- Ge3Si3N8 (C2): PBE lattice parameter a 9.430 Å, b-axis lattice constant 6.686 Å, c-axis lattice parameter 6.620 Å, mass per unit volume 4.614 g cm⁻³, mean nearest-neighbor separation 1.773 Å, lattice parameter β (conventional cell) 134.4 deg